Calculated properties

HSE06 on r2SCAN geometries gives a Ga atom (bonded to 5 O; 3.91 Å from the defect) at an O vacancy (charge 0; the missing O was bonded to 2 In, 1 Ga and 1 Zn; nearest metals In at 2.0 Å, In at 2.1 Å, Ga at 2.4 Å, Zn at 2.4 Å and In at 3.2 Å) in amorphous-phase InGaZnO4 (remark: such values missed their lab check; a learned potential made the glass) a ⁷¹Ga quadrupolar coupling constant C_Q of 10.8 MHz.